Computed values

the gas-phase addition Ta((CH3)3CN)(N(CH3)2)3 + HI → Ta((CH3)3CNH)(N(CH3)2)3I was studied in ωB97X-D3(BJ), where its q$_{Hirshfeld}$(Ta) in the first reactant equals 0.67 e, its length of the reacting H–I bond in the second reactant equals 1.61 Å and its MBO of the reacting H–I bond in reactant 2 equals 0.99.

Within PBEsol on HSE06 geometries, a substitutional Ge impurity at the Hf site (Ge$_{\mathrm{Hf}}$) in HfZrO$_4$ (hafnium zirconium oxide) [No. 7] (polar orthorhombic phase, Hf and Zr in alternate (001) planes, charge -1, spin 1/2, about C1 symmetry, nucleus: Ge with 3 O at 1.85 to 1.93 Å, part of the defect and with the most spin) (remark: this charge is never the stable one; the isotropic part lacks core polarization) is found to have an isotropic component of the germanium-73 hyperfine tensor of -1002 MHz and an anisotropic ⁷³Ge hyperfine coupling constant b (A∥ = a + 2b) of -10.9 MHz.

Within r2SCAN ΔSCF on r2SCAN+rVV10 geometries, an N atom (in a molecule with no bond to the surface; bonded to 2 C and Ta; one of 4 alike) of intact adsorbed Ta(NMe2)5 on amorphous SiO$_2$ bearing 4.1 OH groups per square nanometer (θ = 0.69 nm⁻²) (remark: its lab check passed, but had no case like this; one small patch, and a learned potential made the glass; the surface is metastable, as it has a lower form; at best metastable, as a reacted form is lower) is found to have a N 1s core-level binding energy (CLBE, from the surface's pre-adsorption vacuum level, aligned to one measured peak) of 402.75 eV.

Within binary-encounter-Bethe (BEB) theory on Hartree-Fock orbitals with an ωB97M-V threshold, gaseous TeCl4 (name: tellurium tetrachloride) (remark: not checked against measurements) is found to have a ⟨σ$_{ion}$ v⟩ for Maxwellian electrons at kT_e = 2 eV of 2.7e-16 m³/s, a ⟨σ$_{ion}$ v⟩ for Maxwellian electrons at kT_e = 3 eV of 2.7e-15 m³/s, a ⟨σ$_{ion}$ v⟩ for Maxwellian electrons at kT_e = 5 eV of 2e-14 m³/s and a ⟨σ$_{ion}$ v⟩ for Maxwellian electrons at kT_e = 10 eV of 1.1e-13 m³/s.